DFT results

compound & space group & theory & result \\
\hline
MnGa3 & P42/mnm & r²SCAN & density 6.61 g/cc; formation energy with respect to competing phases 66 meV per atom; cohesive energy (E$_{coh}$) 3.03 eV/atom; electronic DOS g(E$_F$) 0.14 per eV per atom \\
monoclinic Zn$_2$AgF$_5$ & No. 12 & r²SCAN & density 5.23 g/cc; formation energy with respect to competing phases 58 meV per atom; cohesive energy (E$_{coh}$) 3.46 eV/atom \\